Computed values

the reaction Ru(cyclo[CH2CHCHCHCHCH])(C6H6)* → Ru(C6H6)* + cyclo[CH2CHCHCHCHCH]* on Ru(0001); harmonic transition-state theory on r²SCAN+rVV10//rev-vdW-DF2 (remark: the same calculation in rev-vdW-DF2 missed its lab check on barriers; the barrier may be far too high, as the path may not begin at the reactant's lowest pose); log10 of the rate constant of the forward reaction in s⁻¹ at 200 °C: 1.7; log10 of the rate constant of the forward reaction in s⁻¹ at 300 °C: 4.0; log10 of the rate constant of the forward reaction in s⁻¹ at 400 °C: 5.5; log₁₀(k_−1/s⁻¹), reverse step, per site with θ = 1 for each reacting adsorbate, T = 300 °C: -0.4